DFT results

trigonal La2O3(0001)/hexagonal WN(10-10) interface by r²SCAN+rVV10 (remark: this method missed its lab check) => static permittivity of the film along the normal 25.3
SiO2(100) (I-42d)/ML MoSe2 interface by r²SCAN+rVV10 (remark: this method missed its lab check) => static permittivity of the film along the normal 3.79
cubic La2O3(110)/bcc Mo(110) interface by r²SCAN+rVV10 (remark: this method missed its lab check) => static permittivity of the film along the normal 16.7
rhombohedral LaAlO3(10-14) (distorted by relaxation)/bcc Mo(110) interface by r²SCAN+rVV10 (remark: this method missed its lab check) => static permittivity of the film along the normal 25.6
orthorhombic ScAlN2(010)/tetragonal MoO2(001) interface by r²SCAN+rVV10 (remark: this method missed its lab check) => static permittivity of the film along the normal 9.84
hexagonal AlN(10-10)/bcc Mo(110) interface by r²SCAN+rVV10 (remark: this method missed its lab check) => static permittivity of the film along the normal 7.88
I41/amd ZrSiO4(110) on Im-3m Nb(110) by r²SCAN+rVV10 (remark: this method missed its lab check) => static permittivity of the film along the normal 12.4
cubic La2Hf2O7(110)/fluorite-type NiSi2(110) interface by r²SCAN+rVV10 (remark: this method missed its lab check) => static permittivity of the film along the normal 25.0
orthorhombic LaScO3(001)/fcc Au(110) interface by r²SCAN+rVV10 (remark: this method missed its lab check) => static permittivity of the film along the normal 29.8
cubic SrF2(111)/graphene interface by r²SCAN+rVV10 (remark: this method missed its lab check) => static permittivity of the film along the normal 6.40